Simulation summary

Task: estimate the transition-state theory on r2SCAN+rVV10 result for the reaction O-H* + HfCp(OMe)3 → O-Hf(C5H5)(OMe)2* + MeOH (HfCp(OMe)3 = (cyclopentadienyl)trimethoxohafnium) on methylated amorphous SiO2 with 2.8 Si-CH3/nm² and 1.4 OH/nm² (model of SiOCH) (1.45 nm² periodic slab, gas held at 10 Pa) (remark: this method missed its lab check on sticking probabilities; one patch of a glass that a learned potential made; the slab may have a lower form).
Answer: activation energy of the reaction from the adsorbed state, from the local Arrhenius slope at 250 °C 0.17 eV, lg(A/s⁻¹) for the forward reaction of the adsorbed reactant, T = 250 °C 13.1, log10 of the surface reaction rate constant relative to the adsorbed state, k in s⁻¹, T = 250 °C 11.5, log10 of the reverse rate constant in s⁻¹ at 250 °C 8.8 and lg of the reactive collision probability at the surface at 250 °C -0.7